{"formula": "RuOCp adsorbed on Ru(0001)", "xc": "optB88-vdW//rev-vdW-DF2", "remark": "the same calculation in rev-vdW-DF2 missed its lab check", "formation energy referenced to solid Ru and gas-phase CH₄, H₂O and H₂ [eV]": 4.87}
{"formula": "CH3N(CH3)CH2CH(O)N(CH3)CH3 adsorbed on Co(0001)", "xc": "RPBE//rev-vdW-DF2", "remark": "the same calculation in rev-vdW-DF2 missed its lab check", "formation energy referenced to gas-phase CH₄, NH₃, H₂O and H₂ [eV]": 8.16}
{"formula": "SiN(C(CH₃)(NCH₃))(CH₃) on Rh(111)", "xc": "RPBE//rev-vdW-DF2", "remark": "the same calculation in rev-vdW-DF2 missed its lab check", "formation energy referenced to gas-phase CH₄, NH₃, SiH₄ and H₂ [eV]": 3.85}
{"formula": "one F atom replacing one O atom in amorphous Ga-Zn oxide (Ga:Zn atomic ratio 1:1)", "case": "O site originally coordinated by Ga (1.80 Å) and two Zn (1.85, 1.96 Å), E_F at the CBM, referenced to ½F₂ and ½O₂", "xc": "HISS", "remark": "a learned potential made the glass; not checked against measurements; one site in one model; the ion has left its site, so it's more like an interstitial near a neutral vacancy", "charged-state formation energy (q = -1) [eV]": -0.13}
{"formula": "interstitial-type H defect near the boundary of non-crystalline ZrO₂ on non-crystalline Al₂O₃", "case": "1.7 Å from interface 1 in a-Al₂O₃, bonded to 1 O for q = +1 and to 1 Al for q = -1, E_F at the VBM of a-ZrO₂, relative to H₂ molecules", "xc": "r²SCAN", "remark": "one site in one model; the H stays a proton, with its electrons on the stack's own atoms; not checked against measurements", "ΔH_f (q = 0) [eV]": 1.43}
{"formula": "O interstitial in amorphous In-Ga-O (In:Ga = 3:1)", "case": "peroxide dumbbell when relaxed at charge 0, O–Ga 2.07 Å and O–In 2.25/2.61 Å at one end, O–In 2.05/2.19 Å at the other, ε_F at CBM, vs. ½O₂", "xc": "r²SCAN", "remark": "a learned potential made the glass; not checked against measurements, and a related check on crystals missed; a single hole may be bound too weakly; one site in one model", "charged-state formation energy (q = -1) [eV]": 0.66}
{"formula": "Cp adsorbed on Ir(211)", "xc": "r2SCAN+rVV10//rev-vdW-DF2", "remark": "the same calculation in rev-vdW-DF2 missed its lab check", "energy of formation from CH₄(g) and H₂(g) [eV]": 3.54}
{"formula": "an interstitial N2 molecule in amorphous Ga-Zn oxide (Ga:Zn = 2:1)", "case": "at a site beside a void where it rests at charge 0 as an N2 molecule, with N bonded to Zn at 2.32 Å, and N bonded to Zn at 2.35 Å, Zn at 2.45 Å, Fermi level at the conduction band minimum, against N2 gas", "xc": "HSE", "remark": "a learned potential made the glass; not checked against measurements; without dispersion; one site in one model; includes a lasting rearrangement of the glass", "charged-state formation energy (q = 0) [eV]": 1.30}
{"formula": "an O vacancy near the interface of monoclinic HfO2(001) on amorphous SiO2", "case": "3.5 Å into the monoclinic HfO2 from interface 2, at a site bonded to 3 Hf, Fermi level at the VBM of monoclinic HfO2, against O2 molecules", "xc": "r²SCAN", "remark": "one site in one model; a nearby site is lower; a lower state of another sort isn't counted; not checked against measurements", "ΔH_f (q = +1) [eV]": 3.42}
{"formula": "CH₃O adsorbed on the Co/Si-terminated CoSi₂(110) surface", "xc": "r2SCAN+rVV10//rev-vdW-DF2", "remark": "the same calculation in rev-vdW-DF2 missed its lab check", "formation energy relative to CH₄(g), H₂O(g) and H₂(g) [eV]": -0.16}
{"formula": "Mo(CO)₃ on Mo(110) with 11.4 preadsorbed O atoms per nm²", "case": "supercell area of 1.75 nm²", "xc": "rev-vdW-DF2", "remark": "this method missed its lab check on clean surfaces; the layer rearranges into a higher form than its reference, and a lower one may exist; the layer has a lower arrangement that the search missed", "formation energy referenced to solid Mo and gas-phase CH₄, H₂O and H₂ [eV]": 5.32}
{"formula": "atomic Sc adsorbed on Al/Sc-terminated Al3Sc(111) precovered with 10.3 N per nm²", "case": "supercell area of 1.16 nm²", "xc": "rev-vdW-DF2", "remark": "this method missed its lab check on clean surfaces; the surface itself rearranges; may include a further rebuilding of the surface", "formation energy relative to Sc(s) [eV]": -1.94, "ΔE_ads relative to the clean surface (positive = weaker adsorption) [eV]": -2.37}
{"formula": "near-interface H interstitial in Si₄O₅N₂/Si(001)", "case": "1.9 Å into the amorphous Si4O5N2 from interface 2, bonded to 1 N at charge +1, bonded to 1 Si at charge -1, Fermi level at the VBM of Si, against H2 molecules", "xc": "HSE", "remark": "one site in one model; not checked against measurements", "ΔH_f (q = +1) [eV]": -0.26, "ΔH_f (q = 0) [eV]": 1.20}
{"formula": "Cl on O's site in amorphous In-Ga-Zn oxide (In:Ga:Zn = 1:3:2)", "case": "at an O site originally bonded to Ga at 1.85 Å, In at 2.09 Å, In at 2.09 Å, Fermi level at the conduction band minimum, against ½Cl2 and ½O2", "xc": "HISS", "remark": "a learned potential made the glass; not checked against measurements; one site in one model", "charged-state formation energy (q = +1) [eV]": 3.10, "charged-state formation energy (q = -1) [eV]": 3.31}
{"formula": "N₂ molecule at an interstitial site in amorphous InGaZnO with an In:Ga:Zn ratio of 2:1:3", "case": "at a site beside a void where it rests at charge 0 as an N2 molecule, with N bonded to Zn at 2.24 Å, Zn at 2.46 Å, and N bonded to no metal, Fermi level at the conduction band minimum, against N2 gas", "xc": "r²SCAN", "remark": "a learned potential made the glass; not checked against measurements; without dispersion; one site in one model", "charged-state formation energy (q = 0) [eV]": 1.48}
{"formula": "a-In-Ga-Zn-O (In:Ga:Zn = 2:2:1) containing an H_i defect", "case": "mean over sites, Fermi level at the conduction band minimum, against ½H₂", "xc": "DD-PBE0", "remark": "a learned potential made the glass; not checked against measurements", "charged-state formation energy (q = +1) [eV]": -0.31, "E_form at charge -1 (only hydride sites included at charge -1) [eV]": 0.76}
{"formula": "interstitial O in amorphous In-Ga-Zn oxide (In:Ga:Zn = 1:4:1)", "case": "at a site where it rests at charge 0 as a peroxide ion, with O bonded to Ga at 1.90 Å, Zn at 2.00 Å, and O bonded to Ga at 2.00 Å, Ga at 2.18 Å, Fermi level at the conduction band minimum, against ½O2", "xc": "HSE", "remark": "a learned potential made the glass; not checked against measurements, and a related check on crystals missed; one site in one model", "charged-state formation energy (q = 0) [eV]": 1.34, "charged-state formation energy (q = -2) [eV]": -2.13}
{"formula": "SiF₂N(CH₃)₂ adsorbed on the (110) facet of Mo₃Si with Si as the terminating layer", "xc": "rev-vdW-DF2", "remark": "this method missed its lab check", "formation energy w.r.t. CH₄(g), NH₃(g), SiH₄(g), HF(g) and H₂(g) [eV]": -2.73}
{"formula": "interstitial H near the a-SiO₂/a-InGaZnO₄ interface in structure model 2", "case": "distance to interface 1 = 0.1 Å, in a-InGaZnO₄, CN(O) = 1 at q = +1, CN(In) = 1 and CN(Zn) = 1 at q = -1, E_F - E_VBM(a-InGaZnO₄) = 0, μ referenced to H₂ molecules", "xc": "r²SCAN", "remark": "one site in one model; not checked against measurements", "ΔH_f (q = +1) [eV]": -2.31, "ΔH_f (q = -1) [eV]": 2.33}
{"formula": "Al(Me-amd)I adsorbed on Al/Ni-terminated NiAl(110)", "case": "Me-amd: N,N'-dimethylacetamidinate", "xc": "RPBE//rev-vdW-DF2", "remark": "the same calculation in rev-vdW-DF2 missed its lab check", "ΔE_form, energy zero set by solid Al and CH₄, NH₃, HI and H₂ gases [eV]": 2.99}
{"formula": "a-In-Ga-Zn-O (In:Ga:Zn = 1:3:6) containing an F_i defect", "case": "fluoride site at q = -1, bond lengths F–Zn 2.11 and 2.35 Å, F–In 2.15 Å, E_F at the CBM, referenced to ½F₂", "xc": "HISS", "remark": "a learned potential made the glass; not checked against measurements; one site in one model", "charged-state formation energy (q = -1) [eV]": -4.14}
{"formula": "one F atom replacing one O atom in amorphous In-Ga oxide (In:Ga atomic ratio 1:5)", "case": "at an O site with original bond lengths of 1.84 and 1.87 Å (Ga–O) and 2.09 Å (In–O), E_F at the CBM, relative to ½F₂ and ½O₂", "xc": "HISS", "remark": "a learned potential made the glass; not checked against measurements; one site in one model; includes a lasting rearrangement of the glass", "charged-state formation energy (q = +1) [eV]": 0.02}
{"formula": "Al(C2H5)(CH3) adsorbed on Al-terminated Al3Ta(110)", "xc": "optB88-vdW//rev-vdW-DF2", "remark": "the same calculation in rev-vdW-DF2 missed its lab check", "energy of formation from Al(s), CH₄(g) and H₂(g) [eV]": 1.26}
{"formula": "N(CH₃)₂* on Si-terminated HfSi(210) (cell axes b < c < a)", "xc": "rev-vdW-DF2", "remark": "this method missed its lab check", "formation energy relative to CH₄(g), NH₃(g) and H₂(g) [eV]": 0.99}